Relaxed structures from a DFT study of one In atom on free-standing monolayer h-BN with a single B vacancy, at 4% biaxial tension

They can include metastable forms and reference structures, such as a clean host or a free molecule. Learned potentials proposed many of the starting structures, and made any amorphous part.

A slab (B35InN36), relaxed in r2SCAN+rVV10:
72
Lattice="15.5963 0 0 -7.7981 13.5068 0 0 0 14" pbc="T T F"
B 5.25 0 6.5
B 7.797 0.003 6.489
B 10.344 0 6.5
N 5.214 1.505 6.525
N 7.797 1.504 6.501
N 10.379 1.505 6.524
B 6.503 2.257 6.51
B 9.09 2.257 6.51
N -1.335 3.844 6.517
N 1.332 3.844 6.518
N 3.909 3.765 6.525
N 6.502 3.755 6.513
N 9.092 3.755 6.513
N 11.684 3.765 6.524
B -2.627 4.548 6.5
B 2.624 4.548 6.5
B 5.205 4.505 6.511
B 7.797 4.503 6.511
B 10.388 4.505 6.51
B -0.001 4.558 6.506
N -2.61 6.028 6.484
N -0.001 6.037 6.482
N 2.607 6.028 6.484
N 5.2 6.002 6.501
N 7.797 5.998 6.513
N 10.394 6.002 6.501
B 6.499 6.746 6.51
B 9.095 6.746 6.51
B -1.305 6.769 6.479
B 1.302 6.769 6.479
B 3.9 6.752 6.489
B 11.694 6.752 6.489
N -3.883 8.234 6.484
N 3.881 8.234 6.484
N 6.492 8.238 6.524
N 9.102 8.238 6.524
N -1.296 8.257 6.476
N 1.293 8.257 6.476
B -5.174 8.959 6.5
B -2.589 8.994 6.479
B -0.001 9.005 6.475
B 2.586 8.994 6.479
B 5.171 8.959 6.5
N -5.137 10.43 6.517
N 5.134 10.43 6.517
N -2.571 10.489 6.482
N -0.001 10.5 6.476
N 2.569 10.489 6.482
B -3.852 11.228 6.506
B 3.849 11.228 6.506
B -1.285 11.251 6.479
B 1.283 11.251 6.479
N -3.804 12.739 6.518
N 3.801 12.74 6.517
N -1.275 12.752 6.484
N 1.272 12.752 6.484
B 3.91 2.258 6.566
B 11.684 2.258 6.565
B 7.797 8.99 6.565
N 2.617 1.512 6.663
N 12.977 1.512 6.662
B -1.333 2.381 6.674
B 1.33 2.38 6.675
N 7.797 10.484 6.663
B -6.404 11.164 6.675
B 6.401 11.164 6.674
B -5.072 13.47 6.675
B 5.07 13.47 6.673
N -0.001 1.851 6.862
N -6.196 12.581 6.862
N 6.194 12.581 6.861
In -0.002 0 7.525
